Q: What does PET-OMat-S (machine-learned potential) give for the (001) surface of Co4InS8 (F-43m) (4.8 Å film)?
A: The surface energy is 0.28 J/m2.

Q: What does PET-OMAD-S (machine-learned potential) give for the (010) surface of KCN (Cc, monoclinic) (thickness t = 10.9 Å) (remark: doubtful: the cell isn't fully relaxed)?
A: The surface energy is 0.17 J/m2.

Task: estimate the PBEsol result for the (110) surface of MgAgSn (I4/mmm, tetragonal) (thickness t = 9.0 Å).
Answer: surface energy 0.67 J/m2

Task: estimate the r2SCAN+rVV10 result for the (100) surface of Mg3MnO4 (I4/mmm, tetragonal) (thickness t = 10.6 Å) (remark: not the ground state; doubtful: it includes the strain energy of another functional's geometry).
Answer: surface energy 1.13 J/m2

Task: estimate the SevenNet-l3i5 (machine-learned potential) result for the (010) surface of ZrVS4 (Pc, monoclinic) (thickness t = 18.1 Å).
Answer: surface energy 0.74 J/m2

Task: estimate the r2SCAN+SOC result for the (100) surface of Ga2AlN2P (Imm2, orthorhombic) (thickness t = 10.2 Å) (remark: doubtful: it includes the strain energy of another functional's geometry).
Answer: surface energy 1.01 J/m2

Q: What does r²SCAN give for the (010) surface of La2CoAg (P2_1/m, monoclinic) (thickness t = 8.9 Å)?
A: The surface energy is 0.65 J/m2.

Task: estimate the r2SCAN+D3(BJ)-ATM result for the (110) surface of α-PbO2-type SnO2 (Pbcn, orthorhombic) (thickness t = 3.7 Å).
Answer: surface energy 1.45 J/m2

Task: estimate the HSEsol result for the (11-20) surface of MgHgZn2S4 (R3m, rhombohedral) (thickness t = 9.8 Å) (remark: doubtful: it includes the strain energy of another functional's geometry).
Answer: surface energy 0.41 J/m2

Q: What does HSE06 give for the (10-10) surface of NaN3 (R-3m, rhombohedral) (thickness t = 6.3 Å)?
A: The surface energy is 0.33 J/m2.

Task: estimate the BEEF-vdW result for the (100) surface of ScSbTe (Pnma) (15.0 Å film) (remark: doubtful: it includes the strain energy of another functional's geometry).
Answer: surface energy 0.83 J/m2

Q: What does HSE06 give for the (11-20) surface of ordered Cd0.75Zn0.25S (R3m, rhombohedral) (thickness t = 4.0 Å)?
A: The surface energy is 0.31 J/m2.

Q: What does MS-PBEl give for the (10-11) surface of Pt2Ag3 (R-3m) (7.2 Å film) (remark: doubtful: it includes the strain energy of another functional's geometry)?
A: The surface energy is 1.39 J/m2.

Q: What does vdW-DF3-opt1 give for the (100) surface of MgZn2Se3 (I-4m2, tetragonal) (thickness t = 6.1 Å) (remark: doubtful: it includes the strain energy of another functional's geometry)?
A: The surface energy is 0.56 J/m2.

Task: estimate the MACE-MPA-0 (machine-learned potential) result for the (11-20) surface of Ru2Ni3Cu2 (R3m, rhombohedral) (thickness t = 5.2 Å).
Answer: surface energy 2.10 J/m2

Q: What does SevenNet-l3i5 (machine-learned potential) give for the (110) surface of wolframite-type MgMoO4 (thickness t = 10.9 Å)?
A: The surface energy is 0.59 J/m2.